Computed values

Calculations on RhSi in Pnma, #62 with PBEsol + non-self-consistent spin-orbit coupling on rescaled r2SCAN geometries (remark: not checked against measurements) yield an area-normalized bulk ballistic conductance G_bal/A along [001] at room temperature of 0.236 ×10¹⁵ S/m².